DFT results

1. amorphous form of InGaZnO<sub>4</sub>, O atom (neighbours Ga at 2.01 Å (which has 5 O), Ga at 2.02 Å (6 O), In at 2.15 Å (6 O), Zn at 2.18 Å (4 O); 2.83 Å from the defect) at an O vacancy holding one H (charge 0; as H on metal; the missing O was bonded to 1 In, 1 Ga and 1 Zn; nearest metals Ga at 1.9 Å, Zn at 1.9 Å, In at 2.5 Å, Ga at 2.6 Å and In at 2.9 Å): HSE06 on r²SCAN geometries (remark: a learned potential made the glass; it may ionize in a larger cell; this form is never the stable one in HSE06) s-like net spin within the atom's PAW radius 0.007 electrons, p-orbital spin population in the atom's PAW sphere 0.050 electrons